Computed values

Mg2NiAg [Fm-3m], neutral Ni vacancy, 32-atom cell, from the pure elements
functional: PET-OMat-S (machine-learned potential)
E_f: 0.38 eV